DFT results

| Formula | Case | Method | Remark | 298 K enthalpy referenced to the isolated reactants [kJ/mol] |
|---|---|---|---|---|
| reactant complex of the gas-phase ligand exchange Sn(N(CH3)2)4 + SiH2Cl2 → Sn(N(CH3)2)3Cl + SiH2ClN(CH3)2 | singlet state | PBE0-D3(BJ)//ωB97X-D3(BJ) | not checked against measurements | -38.6 |